Computed values

1. Na5H4F (space group C2/m): WC CBM effective mass 0.54 m_0
2. Co3Si (space group Cmcm), (100) surface, 9.3 Å film: r2SCAN+rVV10 work function 4.69 eV
3. Sr₂Au₄ZnSi₃ (space group C222): SOGGA11 DOS near EF (about ±0.4 eV) 0.391 states/eV per atom
4. ZrMoSi(010) (space group Pnma), 7.0 Å thin film: r2SCAN+SOC DOS near EF (about ±0.2 eV) 0.555 states/eV per atom
5. LaMnSiN (space group P4/nmm), point defect Fe_{Mn}, 1 out of 8: HSEsol net magnetic moment of the simulation cell (spin only) 23.62 Bohr magnetons, largest local magnetic moment (spin contribution) 3.477 Bohr magnetons
6. ScTiAg₄(101) (space group P4/mmm), 12.8 Å thin film: HSE12 DOS near EF (about ±0.2 eV) 0.249 states/eV per atom, spin polarisation in the vicinity of the Fermi level -4.92 %, largest local magnetic moment (spin contribution) 1.562 Bohr magnetons
7. Co₅CuGa₄(110) (space group P4/mmm), 4.0 Å thin film: r²SCAN (remark: doubtful) work function 4.61 eV
8. In2Al4N3P3 (space group Cm), Se substituting for P (next to 2 Al and 2 In), 8.33% Se: HSE DOS near EF (about ±0.4 eV) 0.052 states/eV per atom
9. CrTi₃TaC₅ (space group R3m): PBEsol+DMFT maximum PM-phase persistent d-shell moment 1.377 Bohr magnetons, largest instantaneous d-shell moment m_inst 2.271 Bohr magnetons
10. MoPtNi₄ (space group F4̄3m), neutral point defect V_{Ni}, 24-atom cell, μi = μi(pure element): rev-vdW-DF2 (remark: doubtful: it includes the strain energy of another functional's geometry) E_form 0.79 eV
11. hexagonal potassium gold phosphide K5AuP2 (space group P63/mmc), potassium-site rubidium (next to 7 K and 4 P), substitution level 1/30: HSE a 5.677 Å, c-axis lattice parameter 18.82 Å, average distance from the dopant site to its 11 nearest neighbors 3.699 Å, relative variation of the volume per atom 0.420 %
12. ordered Zn₀.₅Cd₀.₂₅Hg₀.₂₅Te₀.₂₅Se₀.₇₅ (space group Cm): r²SCAN directional harmonic mean hole mass ⟨1/mh*⟩⁻¹ 0.181 m_0, mixing energy relative to Zn₂CdHgSe₄ and Zn₂CdHgTe₄ in the I4̄2m structure 9.595 meV atom⁻¹
13. NbV5Mo2 (space group I4/mmm): r²SCAN DOS near EF (about ±0.4 eV) 1.296 states/eV per atom
14. Ti₄VO₈ (space group C2/m): GAM DOS near EF (about ±0.4 eV) 0.462 states/eV per atom, spin polarisation in the vicinity of the Fermi level 24.68 %, largest local magnetic moment (spin contribution) 1.775 Bohr magnetons
15. CaNi2RuO6 (space group R3): r²SCAN largest local magnetic moment (spin contribution) 1.687 Bohr magnetons
16. MgBeCd₂Te₄(010) (space group Cm), 11.0 Å thin film: r2SCAN+rVV10 surface energy γ 0.37 J m⁻²
17. VFe4Al3 (space group P4/mmm): MS-B86bl DOS near EF (about ±0.4 eV) 0.678 states/eV per atom, largest local magnetic moment (spin contribution) 0.616 Bohr magnetons
18. CaPS₃ (space group R3̄), neutral point defect Caᵢ, 40-atom cell, μi = μi(pure element): rVV10 E_form -1.02 eV
19. TaNi2Al2Ge (space group I4/mmm): SCAN (remark: doubtful: it includes the strain energy of another functional's geometry) mixing energy relative to TaNi₂Al₃ and TaNi₂Ge₃ in the P4/mmm structure -62.20 meV atom⁻¹
20. HfSnS₂ (space group R3̄m), neutral point defect V_{Hf}, 36 atoms per supercell: GGA-PBEsol DOS near EF (about ±0.4 eV) 0.340 states/eV per atom
21. InGa₃Al₃Sb₇ (space group P1), neutral point defect Oᵢ, 28-atom cell, μi = μi(pure element): r2SCAN+D3(BJ)-ATM E_form -2.18 eV
22. ordered Mg₀.₂₅Cd₀.₇₅S₀.₂₅Te₀.₇₅ (space group P3m1), point defect P_{S}, 1 out of 4: r²SCAN a 4.452 Å, c-axis lattice parameter 14.90 Å, average distance from the dopant site to its 4 nearest neighbors 2.537 Å, relative variation of the volume per atom -0.297 %
23. Ti₄Fe₃Ni (space group Pmmm), point defect Ta_{Ti} (next to 8 Fe), 1 out of 16: GGA-PBEsol DOS near EF (about ±0.4 eV) 0.845 states/eV per atom
24. CoCuAgAl₂ (space group Cmcm): GGA-PBEsol average volume per atom 14.0 Å³/atom
25. In₇P₂Sb₅ (space group P1), point defect Te_{Sb} (site 5 of 5), 1 out of 10: GGA-PBEsol (remark: doubtful) substitution energy -0.05 eV
26. CaLaBi₆ (space group P4/mmm), point defect In_{Bi} (next to 8 Bi and 4 Ca), 1 out of 24: TM DOS near EF (about ±0.4 eV) 0.571 states/eV per atom
27. TiGeTe₆ (space group C2/m), atomically thin sheet, 1 ML: rev-vdW-DF2 CBM effective mass 0.14 m_0
28. V11Mo (space group Immm), neutral V vacancy (site 1 of 5), 24-atom cell: GGA-PBEsol DOS near EF (about ±0.4 eV) 1.469 states/eV per atom
29. MgVGe(100) (space group P4/nmm), 5.7 Å thin film: GGA-PBEsol average nearest-neighbor distance ⟨dNN⟩ 2.571 Å, slab thickness between the outermost nuclei 4.026 Å, shortest interatomic distance 2.476 Å
30. PdAuAg4 (space group C2/m): PET-OMat-S (machine-learned potential) (remark: without LO-TO splitting) top zone-centre optical mode 165 cm⁻¹
31. K₂NbSnO₆ (space group Fm3̄m), neutral point defect Nb_{Sn}, 40 atoms per supercell: r²SCAN DOS near EF (about ±0.4 eV) 0.416 states/eV per atom
32. Zr₂CuAs₄ (space group P4̄m2), neutral point defect V_{As} (site 2 of 3), 28 atoms per supercell: GGA-PBEsol DOS near EF (about ±0.4 eV) 0.275 states/eV per atom